optB88-vdW//r2SCAN+rVV10 gives the reaction O-H* + Hf(OtBu)4 → O-Hf(OtBu)3* + tBuOH (Hf(OtBu)4 = tetrakis(tert-butoxo)hafnium) at a full inhibitor layer of (dimethylamino)trimethylsilane (bound by SiMe3(NMe2) + H* → SiC3H9* + C2H7N; 2.5 per nm²) on a-HfO2 with a surface OH coverage of 6.7 per nm² (1.19 nm² periodic slab model) (remark: not checked against measurements; a surface atom is drawn up, over an unknown barrier; an unconfirmed saddle; one patch of a glass that a learned potential made; the top may be a constrained point on the way into the layer) a transition-state energy (relative to the separated reactants) of 0.02 eV.